Calculated properties

Within LAK on r²SCAN geometries, an O atom (bonded to 1 Ga and 3 Zn; 2.71 Å from the defect) at an O vacancy holding one H (charge +1; as H on metal; the missing O was bonded to 2 In and 2 Zn; nearest metals In at 2.0 Å, Zn at 2.2 Å, Zn at 2.2 Å, In at 2.6 Å and Zn at 3.2 Å) in InGaZnO₄ (amorphous) (remark: such values missed their lab check; a learned potential made the glass) is found to have a NQCC C_Q for ¹⁷O of 2.87 MHz.